amorphous In-Ga-Zn oxide (In:Ga:Zn = 1:4:1), Ga atom (bonded to 4 O; 3.64 Å from the defect) at an O vacancy holding one H (charge -1; as H on metal; the missing O was bonded to 1 In and 2 Ga; nearest metals In at 1.7 Å, Ga at 1.9 Å, Ga at 1.9 Å, Ga at 3.2 Å and Ga at 3.6 Å) by r2SCAN (remark: not checked against measurements; a learned potential made the glass; metals trap two of the electrons, and in HSE06 such forms are almost never as stable as charge +1; without the cell's charged background, about 0.2 eV higher per unit of positive charge; with the core hole its sign may differ) → initial-state chemical shift of the Ga 1s binding energy from its mean in the defect-free film 0.01 eV, initial-state Ga 1s core-level shift (CLS) from the same atom's binding energy in the pristine structure -0.24 eV
amorphous Ga-Zn oxide (Ga:Zn = 5:1), Ga atom (bonded to 5 O; to 4 O without the defect; 3.47 Å from the defect) at an O vacancy (charge +2; the missing O was bonded to 3 Ga and 1 Zn; nearest metals Ga at 1.9 Å, Ga at 2.3 Å, Zn at 2.5 Å, Ga at 2.8 Å and Ga at 3.0 Å) by r2SCAN (remark: not checked against measurements; a learned potential made the glass; includes a lasting rearrangement of the glass; without the cell's charged background, about 0.2 eV higher per unit of positive charge; with the core hole its sign may differ) → initial-state chemical shift of the Ga 1s binding energy from its mean in the defect-free film -0.26 eV, initial-state Ga 1s core-level shift (CLS) from the same atom's binding energy in the pristine structure -0.27 eV
amorphous In-Ga mixed oxide with a molar In-to-Ga ratio of 1:2, Ga atom (bonded to 4 O; 3.40 Å from the defect) at an O vacancy holding two H (charge 0; as two H on metals; the missing O was bonded to 2 In and 1 Ga; nearest metals Ga at 1.9 Å, Ga at 2.7 Å, In at 2.9 Å, Ga at 3.2 Å and In at 3.3 Å) by r2SCAN (remark: not checked against measurements; a learned potential made the glass; with the core hole its sign may differ) → initial-state chemical shift of the Ga 1s binding energy from its mean in the defect-free film 0.14 eV, initial-state Ga 1s core-level shift (CLS) from the same atom's binding energy in the pristine structure -0.27 eV
a-InGaZnO (In:Ga:Zn = 2:3:1), Ga atom (bonded to 4 O; 3.57 Å from the defect) at interstitial H (charge -1; as a hydroxyl; nearest metals Ga at 2.1 Å, Ga at 2.3 Å, In at 2.4 Å, Zn at 2.7 Å and Zn at 3.2 Å) by r2SCAN (remark: not checked against measurements; a learned potential made the glass; the structure isn't a minimum in HSE06; metals trap two of the electrons, and in HSE06 such forms are almost never as stable as charge +1; without the cell's charged background, about 0.2 eV higher per unit of positive charge; with the core hole its sign may differ) → initial-state chemical shift of the Ga 1s binding energy from its mean in the defect-free film 0.04 eV, initial-state Ga 1s core-level shift (CLS) from the same atom's binding energy in the pristine structure -0.05 eV
amorphous Ga$_{2}$O$_{3}$, Ga atom (bonded to 5 O; 2.45 Å from the defect) at interstitial H (charge +1; as a hydroxyl; nearest metals Ga at 2.4 Å, Ga at 2.4 Å, Ga at 2.5 Å, Ga at 2.5 Å and Ga at 2.6 Å) by r2SCAN (remark: not checked against measurements; a learned potential made the glass; without the cell's charged background, about 0.2 eV higher per unit of positive charge; with the core hole its sign may differ) → initial-state chemical shift of the Ga 1s binding energy from its mean in the defect-free film 0.36 eV, initial-state Ga 1s core-level shift (CLS) from the same atom's binding energy in the pristine structure 0.49 eV
amorphous Ga-Zn mixed oxide with a molar Ga-to-Zn ratio of 1:1, Ga atom (bonded to 5 O; 3.27 Å from the defect) at an O vacancy holding one H (charge +1; as H on metal; the missing O was bonded to 1 Ga and 3 Zn; nearest metals Zn at 2.0 Å, Zn at 2.0 Å, Ga at 2.1 Å, Zn at 2.1 Å and Ga at 3.2 Å) by r2SCAN (remark: not checked against measurements; a learned potential made the glass; without the cell's charged background, about 0.2 eV higher per unit of positive charge; with the core hole its sign may differ) → initial-state chemical shift of the Ga 1s binding energy from its mean in the defect-free film -0.09 eV, initial-state Ga 1s core-level shift (CLS) from the same atom's binding energy in the pristine structure 0.01 eV
a-InGaZnO (In:Ga:Zn = 1:2:1), Ga atom (bonded to 4 O; to 5 O without the defect; 2.60 Å from the defect) at an O vacancy (charge +2; the missing O was bonded to 2 Ga and 1 Zn; nearest metals Ga at 1.9 Å, Zn at 2.3 Å, Ga at 2.6 Å, Zn at 3.2 Å and Zn at 3.2 Å) by r2SCAN (remark: not checked against measurements; a learned potential made the glass; without the cell's charged background, about 0.2 eV higher per unit of positive charge; with the core hole its sign may differ) → initial-state chemical shift of the Ga 1s binding energy from its mean in the defect-free film 0.13 eV, initial-state Ga 1s core-level shift (CLS) from the same atom's binding energy in the pristine structure 0.18 eV
amorphous Ga-Zn oxide (Ga:Zn = 2:1), Ga atom (bonded to 5 O; 3.54 Å from the defect) at an O vacancy (charge +2; the missing O was bonded to 2 Ga and 1 Zn; nearest metals Ga at 2.1 Å, Zn at 2.1 Å, Ga at 2.5 Å, Zn at 2.8 Å and Ga at 3.1 Å) by r2SCAN (remark: not checked against measurements; a learned potential made the glass; includes a lasting rearrangement of the glass; without the cell's charged background, about 0.2 eV higher per unit of positive charge; with the core hole its sign may differ) → initial-state chemical shift of the Ga 1s binding energy from its mean in the defect-free film 0.34 eV, initial-state Ga 1s core-level shift (CLS) from the same atom's binding energy in the pristine structure 0.23 eV